DFT results

formula; system; method; remark; ¹⁷O NMR quadrupolar coupling parameter C_Q [MHz]; electric field gradient asymmetry parameter
amorphous InGaZnO4 generated with a cooling rate of 270 K/ps; "O atom (bonded to 3 In and 1 Ga; 2.96 Å from the defect) at interstitial H (charge -1; as H on metal; nearest metals Zn at 1.7 Å, In at 1.8 Å, Ga at 3.0 Å, Zn at 3.0 Å and Ga at 3.5 Å)"; r²SCAN; "such values missed their lab check; a learned potential made the glass; usually not the lowest form at this charge"; -2.47; 0.72